With r2SCAN+rVV10, we obtain for KMg<sub>2</sub>HTe<sub>2</sub> (No. 123) a bulk modulus of 29 GPa. With r²SCAN, we obtain for a neutral Ag vacancy in AgCuIn2Se4 (I-4) (Ag-rich) a defect formation energy of 0.42 eV. Calculations on the (001) surface of Pd2CuAg (P4/mmm) (sites: 1) with RPA, on RPBE's structures yield an adsorption energy of O in the RPA of 1.08 eV, an adsorption energy of OH in the RPA of 0.34 eV and an adsorption energy of O less that of OH in the RPA of 0.74 eV. Calculations on BeZr<sub>6</sub>Cl<sub>12</sub> (No. 148) with r2SCAN+rVV10 yield a net moment of 0.00 μB/atom. Calculations on a TiIrP(111) slab (No. 216) with r²SCAN (remark: may be polar) yield a surface energy of 1.90 J/m2. Calculations on BeB<sub>2</sub>O<sub>4</sub> (No. 122) with r²SCAN yield an energy of formation of -2.56 eV/atom. Calculations on TlSe-type thallium indium disulfide with a search for surface states (r2SCAN) yield a calculated reach of empty surface states into the gap of 0.00 eV, a calculated reach of filled surface states into the gap of 0.00 eV and a calculated part of the gap that surface states fill of 0.00 eV. Calculations on a MgNb<sub>2</sub>Ir<sub>2</sub>Zn<sub>3</sub>(102) slab (No. 122) with r²SCAN yield a surface energy of 1.96 J/m2. Calculations on Ba<sub>2</sub>Sr<sub>2</sub>NiCu<sub>4</sub>Ga (No. 11) with r²SCAN yield a bulk modulus of 17 GPa. Calculations on CaIn<sub>2</sub>SnN<sub>4</sub> (No. 31) with r2SCAN+rVV10 yield a net moment of 0.00 μB/atom. With r²SCAN, we obtain for Pd<sub>5</sub>Cu<sub>2</sub>Ga (No. 55) a net moment of 0.00 μB/atom. Calculations on a FeSn(BO<sub>3</sub>)<sub>2</sub>(01-1) slab (No. 148) (on: cation) with r2SCAN+U yield an adsorption energy of H2O on a metal or metalloid ion of -0.95 eV, an adsorption energy of NH3 on a metal or metalloid ion of -1.14 eV and an adsorption energy of H2O on a metal or metalloid ion less that of NH3 of 0.19 eV. Calculations on RbCdSF (No. 186) with G₀W₀@r2SCAN (with r2SCAN's spin-orbit coupling added) yield a calculated least direct gap by G0W0 with spin-orbit coupling of 3.70 eV and a calculated excess of the least direct gap over the band gap by G0W0 with spin-orbit coupling of 0.00 eV. With r²SCAN, we obtain for Mg<sub>2</sub>Sn<sub>7</sub>Te<sub>10</sub> (No. 164) a net moment of 0.00 μB/atom. With r²SCAN, we obtain for Li<sub>2</sub>PbMgSn<sub>2</sub>O<sub>8</sub> (No. 96) a shear modulus of 61 GPa and a Young's modulus of 151 GPa. With r²SCAN, we obtain for a CaPrGe<sub>3</sub>(170) slab (No. 63) a surface energy of 0.65 J/m2. With r2SCAN+U, we obtain for CuMnAsO<sub>4</sub> (No. 63) a calculated band gap of 0.57 eV. With r2SCAN+rVV10, we obtain for a La<sub>2</sub>Th(10-10) slab (No. 191) a surface energy of 1.08 J/m2. Calculations on Lu<sub>3</sub>AlO<sub>6</sub> (No. 36) with HSE06 yield a calculated least direct gap of 5.83 eV and a calculated band gap with spin-orbit coupling of 5.72 eV. Calculations on Sc<sub>2</sub>GaAlTe<sub>6</sub> (No. 31) with G0W0 with spin-orbit coupling yield a calculated band gap of 1.65 eV. With r²SCAN, we obtain for a Ta<sub>6</sub>BCN(2-1-12) slab (No. 149) a surface energy of 3.06 J/m2. With the study of adsorption in BEEF-vdW (on RPBE's structures), we obtain for a CrB-type nickel monoboride(111) slab (slab: large) a spread of the adsorption energy of H over BEEF-vdW's ensemble of 0.09 eV, a spread of the adsorption energy of S over BEEF-vdW's ensemble of 0.18 eV and a spread of the adsorption energy of H less that of S over BEEF-vdW's ensemble of 0.12 eV. Calculations on CsTa₂WTeSe₃S₂ (#25) (compare: mixture) with BEEF-vdW yield a formation energy in BEEF-vdW of -0.816 eV per atom, a spread of the formation energy over BEEF-vdW's ensemble of 0.093 eV per atom, a spread of the energy above the mixture of its competing phases of 11 meV per atom and a share of the ensemble in which it lies below the mixture of its competing phases of 0.00 %. With the study of a defect (r2SCAN, against HSE06's band edges, with one trapped carrier's self-interaction removed), we obtain for the point defect Se<sub>Br</sub> in Sr<sub>3</sub>SbBr<sub>3</sub> (No. 214) a defect's formation energy in mid-gap, under the growth that favours it of 0.63 eV. With r²SCAN, we obtain for the dilute limit of P doping in tetragonal tungsten disilicide (No. 139) a heat of solution of P of 0.06 eV, a heat of solution of P at saturation of 0.68 eV, a change of volume by one atom of P of -0.5 Å³ and an excess of the heat at saturation over that from the element of 0.62 eV. With r²SCAN, we obtain for a Sr<sub>2</sub>Th<sub>3</sub>Ge<sub>3</sub>C(10-12) slab (No. 193) a surface energy of 0.93 J/m2. With r2SCAN+U, we obtain for MnScAlO4 (Pnma) a density of 3.84 g/cm³ and an energy above competing phases of 75 meV/atom. With r²SCAN, we obtain for Ru<sub>2</sub>AlAs (No. 4) a density of 8.89 g/cm³, an energy above competing phases of 102 meV/atom and a cohesive energy of 5.19 eV/atom. With r²SCAN, we obtain for KNa<sub>2</sub>CaPd<sub>6</sub>B<sub>2</sub> (No. 191) a density of 6.00 g/cm³, a cohesive energy of 3.89 eV/atom and a states at Fermi level of 0.188 per eV per atom. Calculations on calcium oxide with r2SCAN+rVV10 yield a bulk modulus of 120 GPa. Experiment gives CaO (Fm-3m) a bulk modulus of 114.7 GPa (cubic). With r²SCAN, we obtain for a Ca<sub>4</sub>ThGe<sub>3</sub>(10-11) slab (No. 162) a surface energy of 0.88 J/m2. With r²SCAN, we obtain for V<sub>3</sub>NiO (No. 63) a bulk modulus of 174 GPa.